DFT results

[HSE06 on r2SCAN geometries] a-InGaZnO4 obtained at a quenching rate of 270 K ps⁻¹, O atom (bonded to 3 Ga at 1.84 to 1.89 Å), defect-free, melt-quenched sample 5 (remark: such values missed their lab check; a learned potential made the glass): oxygen-17 quadrupolar coupling C_Q = 4.98 MHz